transition-state theory on optB88-vdW//r2SCAN+rVV10 (no better than guessing on published processes) run on clean Ru(0001) vs. amorphous SiO2 with 4.1 OH/nm², initial uptake of bis(hexafluoroacetylacetonato)copper with no inhibitor, precursor partial pressure 10 Pa (remark: r2SCAN+rVV10 missed its lab check on sticking probabilities; first steps on ideal surfaces, not a film's selectivity; one patch of a glass that a learned potential made; the limits are for a further step that takes 1 s or no time; the slab has a lower form; this approach missed its lab check on selectivity; uptake on Ru(0001) may be too high) finished: lower limit of log10 of the uptake-rate ratio Ru(0001)/SiO2 at 150 °C = 0.0, upper end of the range of log10(rate on Ru(0001) / rate on SiO2) for uptake at 150 °C = 1.0